DFT results

| Crystal | Symmetry | Case | Functional | Remark | Result |
|---|---|---|---|---|---|
| unmodified aluminum (111) | - | ordered monolayer of the phosphonic acid C18H39O3P (R-PO(OH)2 → RPO3* + H2, R = octadecyl), coverage 3.63 molecules nm⁻², 1 per surface cell | BEEF-vdW on rev-vdW-DF2 geometries | this kind of calculation missed its lab check; such changes were mostly too negative; a thicker slab binds a little more weakly | change in work function on coating -1.04 eV |
| originally bare monoclinic HfO₂(1̄11) to which HF has been added at 3.1 per nm² | - | recoil ejection of HfF from the surface, simulated at 0 K in a 1.31 nm² cell, one trajectory: HfF (5 Hf-O bonds to the surface, Hf 2.23 Å below the highest atom) kicked as a whole along the outward normal with 25.49 eV, the departing fragment being the kicked atoms plus any ligands held on them, less any that have broken away | r2SCAN molecular dynamics | - | greatest force pulling the departing fragment back 7.95 eV/Å; rise of the departing fragment at the greatest force 1.99 Å |
| Au at the Mo Σ3 (112) symmetric tilt GB with [11̄0] tilt axis (bcc) | - | solute concentration at the boundary of 1 atom/0.73 nm² | r2SCAN meta-GGA | only its sign was checked against measurements | Rice-Wang change in the work of separation per solute atom (negative if embrittling) (solute at its most stable site on either fracture surface) -1.57 eV; change in the work of separation per area (solute at its most stable site on either fracture surface) -0.34 J/m² |
| the aqueous oxidation of the Si-Si bond of SiF3-SiH2PH2 (a cluster model of phosphorus-doped silicon) by H2O2 | - | 3 further explicit waters, etchant at 1 mol/L, multistep oxidation | LC-ωPBE-D3(BJ)/SMD//B3LYP-D4 | this method missed its lab check; in ωB97M-V/SMD it lies below a neighboring minimum, so is no barrier from that side | Gibbs energy of the second transition state relative to the separated reactants (H transfer, 25 °C) 30.0 kJ/mol |
| single Ni adatom at a close-packed step on the Au(100) surface | - | - | transition-state theory on RPBE with r2SCAN+rVV10's prefactor | the same calculation in r2SCAN+rVV10 missed its lab check on barriers | rate per path of hopping along the step's foot (25 °C) 1500 s⁻¹; rate per path of hopping along the step's foot (100 °C) 130000 s⁻¹; rate per path of hopping along the step's foot (250 °C) 1.9e+07 s⁻¹; rate per path of hopping along the step's foot (400 °C) 3.1e+08 s⁻¹ |
| wurtzite AlN | - | silicon-vacancy pair (Si_Al–V_N), overall spin moment 0 μB when the defect charge is -2, 1 μB when it is -3 | HISS | one charge is never the lowest (negative U) | mass-weighted displacement ΔQ between the charge states (-2/-3) 4.03 amu^½ Å; largest displacement of an atom between the charge states (-2/-3) 0.74 Å |
| monoclinic ZrO₂ | #14 | magnesium-tantalum pair (Mg_Zr–Ta_Zr), charge -2, spin 1/2, about C1 symmetry, nucleus: O with 1 Zr at 1.98 Å, 1 Ta at 2.00 Å and 1 Mg at 2.16 Å, 2.0 Å from the atom with the most spin | HSE06 hybrid DFT | - | principal ¹⁷O hyperfine value (smallest in size) 0.94 MHz; principal ¹⁷O hyperfine value (middle in size) 7.80 MHz; principal ¹⁷O hyperfine value (largest in size) 8.99 MHz; core-polarization part of the isotropic ¹⁷O hyperfine coupling -0.34 MHz |
| *CH₂CH → *CH₂C + *H on Ni₂Al₃(101̄1) (Al-terminated) | - | - | RPBE//rev-vdW-DF2 | - | activation barrier from the adsorbed reactant 0.72 eV |